Calculated properties

| Crystal | Case | Method | Remark | Result |
|---|---|---|---|---|
| the aqueous oxidation of the Ge-Si bond of GeH(OH)2-SiH3 (a cluster model of SiGe) by H2O2 with NH3 | 3 further explicit waters, etchant at 1 mol/L, its parts already together, multistep oxidation | PBE0-D3(BJ)/SMD//B3LYP-D4 | this method missed its lab check; ωB97M-V's barriers for Ge and SiGe are far above those from measured etch rates | Gibbs energy of activation at 25 °C taken as the largest increase from the reactants or any preceding minimum 49.1 kJ mol⁻¹; log10 of the reaction rate per bond in 1/s from the Eyring equation at 25 °C with the preassociated etchant complex at 1 M 4.2 |
| acidic Si–O hydrolysis (cluster: Si(OSiH3)2F-OSiH3, model for: SiO2, etchant: aq. H3O⁺) | 3 additional explicit H₂O, etchant at 1 mol L⁻¹, alternative pathway (associative) rather than the lowest found | PBE0-D3(BJ)/SMD//B3LYP-D4 | this method missed its lab check; probably too high, as the hydronium must stay beside the bond | Gibbs energy of activation at 25 °C taken as the largest increase from the reactants or any preceding minimum 91.2 kJ mol⁻¹ |